## Co4Sc5Si10 (#127)
r2SCAN results
plasma frequency: 2.98 eV
rms Fermi velocity: 3.43 ×10⁵ m/s
resistivity times mean free path: 20.5 ×10⁻¹⁶ Ω m²
lowest plasma frequency: 1.85 eV
highest plasma frequency: 4.44 eV
resistivity times mean free path along best axis: 9.79 ×10⁻¹⁶ Ω m²

## K2SnCl6 (potassium hexachlorostannate) (#14)
r²SCAN+rVV10 results
energy above hull: 0.0 meV/atom
cohesive energy: 3.26 eV/atom
density: 2.79 g/cm³
formation energy with spin-orbit coupling: -1.793 eV/atom
experiment: K2SnCl6 (Fm-3m): formation enthalpy -1477 kJ/mol, or -1.7009 eV/atom (298 K); K2SnCl6 (cubic, Fm-3m): density 2.71 g/cm³

## BiDy3Li4S8 (#166)
r2SCAN results
formation energy: -1.8 eV/atom

## Sn4Ba (#63)
r2SCAN results
elastic constant (C44): 18.5 GPa
elastic constant (C55): 24.6 GPa
elastic constant (C66): 26.0 GPa